DFT results

| formula | symmetry | theory | result |
|---|---|---|---|
| RhSn2 | I4/mcm | optB86b-vdW | density of states within about 0.2 eV of the Fermi level 0.404 states/eV per atom |
| In5P3Sb2 | Imm2 | DFT (PBEsol) | volume 29 Å³ per atom |